- the reaction H2* → 2 H* on Ir(111) precovered with 7.8 CH per nm², 1.03 nm² cell: r2SCAN+rVV10//rev-vdW-DF2 (remark: the same calculation in rev-vdW-DF2 missed its lab check on clean surfaces' barriers; a stray imaginary mode, so a lower structure may lie near; the saddle is mainly another motion than the bond's breaking; the clean surface's value is doubtful) energy of the transition state less that on the clean surface, both relative to the gas 0.13 eV
- dissociation of MoF6* into MoF5* and F* on the Si-terminated (112) surface of tetragonal MoSi2 precovered with 16.9 Si/nm², simulation cell of 1.24 nm² in the surface plane: rev-vdW-DF2 (remark: this method missed its lab check on clean surfaces' barriers; the layer has a lower arrangement that the search missed; the surface itself rearranges; counts from the reactant's rearranged layer; only an estimate, as no saddle converged; the clean surface's value is doubtful; further bonds break past the saddle) energy of the transition state less that on the clean surface, both relative to the gas -0.05 eV
- reaction Cu(dmap)2* → Cu(CH3N(CH3)CH2C(CH3)O)(dmap)* + H* on Al-terminated θ-CuAl2(001) precovered with 3.8 CH3 per nm², 1.83 nm² cell, dmap: 1-dimethylamino-2-propoxide: optB88-vdW//rev-vdW-DF2 (remark: the same calculation in rev-vdW-DF2 missed its lab check on clean surfaces' barriers; the barrier may be too high, as the path starts above the reactants' lowest state; the surface itself rearranges; the layer rearranges into a higher form than its reference, and a lower one may exist; the search may have missed a lower arrangement of the layer; it binds differently on the clean surface) energy of the transition state less that on the clean surface, both relative to the gas 0.41 eV
- reaction Ru(PhEt)(chd)* + O* → Ru(cyclo[C(CHCH3)CHCHCHCHCH])(chd)* + OH* on Ru(0001) precovered with 7.5 O per nm², 1.59 nm² cell, PhEt: ethylbenzene, chd: 1,3-cyclohexadiene: r2SCAN+rVV10//rev-vdW-DF2 (remark: the same calculation in rev-vdW-DF2 missed its lab check on clean surfaces' barriers; the clean surface's cell may differ in width) energy of the transition state less that on the clean surface, both relative to the gas 1.62 eV
- elementary step MoO* → Mo* + O* on Mo(110) in the presence of 7.1 preadsorbed C* per nm², simulation cell of 1.12 nm² in the surface plane: optB88-vdW//rev-vdW-DF2 (remark: the same calculation in rev-vdW-DF2 missed its lab check on clean surfaces' barriers; the layer has a lower arrangement that the search missed; the surface itself rearranges; the layer rearranges into a higher form than its reference, and a lower one may exist; the search may have missed a lower arrangement of the layer; may include a further rebuilding of the surface; only an estimate, as no saddle converged) energy of the transition state less that on the clean surface, both relative to the gas -1.11 eV
- elementary step SiH4* → SiH3* + H* on CoSi(100) (Co/Si termination, Cl precoverage 8.5 nm⁻²), simulation cell of 1.17 nm² in the surface plane: r2SCAN+rVV10//rev-vdW-DF2 (remark: the same calculation in rev-vdW-DF2 missed its lab check on clean surfaces' barriers; the surface itself rearranges; the energy of spin polarization is rev-vdW-DF2's; the slab's lower magnetic state isn't used; it binds differently on the clean surface; the clean surface's value is doubtful) energy of the transition state less that on the clean surface, both relative to the gas 1.74 eV
- reaction RhCp(CO)2* → Rh(CO)2* + (Cp)* on Rh(111) precovered with 12.7 H per nm², simulation cell of 1.57 nm² in the surface plane: optB88-vdW//rev-vdW-DF2 (remark: the same calculation in rev-vdW-DF2 missed its lab check on clean surfaces' barriers; DFT didn't follow the whole path; the clean surface's value is doubtful; it binds differently on the clean surface) energy of the transition state less that on the clean surface, both relative to the gas 0.78 eV
- the reaction Ta((CH3)3CN)(N(CH3)2)3* → Ta((CH3)3CN)(CH3NCH2)(N(CH3)2)2* + H* on Al-terminated Al3Ta(110) precovered with 15.1 H per nm², 1.86 nm² cell: RPBE//rev-vdW-DF2 (remark: it binds differently on the clean surface) energy of the transition state less that on the clean surface, both relative to the gas 1.12 eV
- reaction Ni(CH2CHCH2)(Cp)* → Ni(cyclo[CCHCHCHCH])(CH2CHCH2)* + H* on Si-terminated NiSi2(111) precovered with 5.2 I per nm², simulation cell of 1.15 nm² in the surface plane: RPBE//rev-vdW-DF2 (remark: the surface itself rearranges; DFT didn't follow the whole path; it binds differently on the clean surface) energy of the transition state less that on the clean surface, both relative to the gas 2.95 eV
- reaction Al(C2H5)3* → Al(C2H5)2* + C2H5* on Al/Ni-terminated NiAl(110) precovered with 6.4 Cl per nm², simulation cell of 0.94 nm² in the surface plane: r2SCAN+rVV10//rev-vdW-DF2 (remark: the same calculation in rev-vdW-DF2 missed its lab check on clean surfaces' barriers; the layer rearranges into a higher form than its reference, and a lower one may exist; the search may have missed a lower arrangement of the layer; it binds differently on the clean surface) energy of the transition state less that on the clean surface, both relative to the gas 0.38 eV
- decomposition of adsorbed TiI4 to adsorbed TiI3 and adsorbed I on silicon-terminated C54 TiSi2(111) with 17.6 preadsorbed titanium atoms per square nanometer, simulation cell of 1.36 nm² in the surface plane: r2SCAN+rVV10//rev-vdW-DF2 (remark: the same calculation in rev-vdW-DF2 missed its lab check on clean surfaces' barriers; the clean surface's value is doubtful) energy of the transition state less that on the clean surface, both relative to the gas -5.19 eV
- reaction Ni(acac)2* → Ni(acac)* + acac* on Ni/Si-terminated NiSi(111) precovered with 1.3 acac per nm², 1.54 nm² cell, acac: acetylacetonate: r2SCAN+rVV10//rev-vdW-DF2 (remark: the same calculation in rev-vdW-DF2 missed its lab check on clean surfaces' barriers; the saddle has no imaginary mode on a rigid slab; it binds differently on the clean surface; DFT didn't follow the whole path; the clean surface's value is doubtful) energy of the transition state less that on the clean surface, both relative to the gas 1.38 eV